CuAgYMg in F-43m, No. 216 by PBEsol -> ΔH_f -0.2 eV/atom
potassium cyanide in Pnma, No. 62 by r2SCAN -> mean electronic dielectric constant ε_∞ 1.543, long-wavelength refractive index n_∞ averaged over polarisation directions 1.242 [experiment: KCN (cubic, Fm-3m): refractive index 1.41 (at 589 nm)]
La2Ba2O2Se3 in C2/m, No. 12 by LDA -> V/N 26 Å³ per atom
Ti3Pt2PdGa2Al in Amm2 by SevenNet-l3i5 (machine-learned potential) -> bulk modulus 125 GPa